- chalcopyrite-type SnZnP2, Zr incorporated on the Sn sublattice, 1 of 8 replaced: PET-OMat-S (machine-learned potential) energy of substitution -0.86 eV
- ZnAg2SiO4 (space group Pc), As incorporated on the Si sublattice, 1 of 4 replaced: DFT (r2SCAN) energy of substitution 5.21 eV